Calculated properties

crystal & symmetry & method & result \\
\hline
triclinic F$_{12}$MnMo$_{2}$ & P$\bar{1}$, No. 2 & r²SCAN+U+rVV10 & mean atomic volume 13 Å³/atom \\
monoclinic IrO$_{6}$Sr$_{2}$Ti & C2/m, No. 12 & DFT (r2SCAN) & titanium 3d occupation number per atom 2.1; E$_{F}$-referenced center of mass of the occupied Ti 3d partial DOS -4.78 eV; iridium 5d occupation number per atom 6.6; E$_{F}$-referenced center of mass of the occupied Ir 5d partial DOS -3.96 eV; oxygen 2p occupation number per atom 5.1; E$_{F}$-referenced center of mass of the occupied O 2p partial DOS -4.14 eV \\
triclinic La$_{3}$Mn$_{4}$O$_{24}$Sr$_{5}$W$_{4}$ & P1, No. 1 & r²SCAN+U & electron band mass 1.70 mₑ \\
orthorhombic BiCsTe$_{3}$Zn & Cmcm, No. 63 & r²SCAN+rVV10 & mean atomic volume 36 Å³/atom \\